First-principles data

Calculations on tetragonal Cs₂CoMnO₄ [I-4] with r2SCAN+rVV10 yield a density of 5.19 g/cm³, an energy above competing phases of 56 meV/atom and a cohesive energy of 4.40 eV/atom.
With r2SCAN+rVV10, we obtain for monoclinic PbAu₂O₂ [C2/c] a net moment of 0.00 μB per atom.
Calculations on triclinic Li₂SrBe(PO₄)₂ [P-1] (treated as non-magnetic) with r2SCAN yield a volume of 10.3 Å³ per atom.
Calculations on monoclinic BiCdO₂F [P2₁/m] with r2SCAN yield a volume of 16.3 Å³ per atom.